DFT results

- half-Heusler MgAgAs: PBE magnetization M 0.00 μ_B/atom
- TiGeSb [Pnma]: r²SCAN magnetization M 0.00 μ_B/atom
- LiAlSi2N4 [I-4]: r²SCAN shear modulus G 133.7 GPa, Young's modulus 329 GPa
- In2HfWO8 [P2, No. 3]: r2SCANh formation energy from the elements -2.49 eV per atom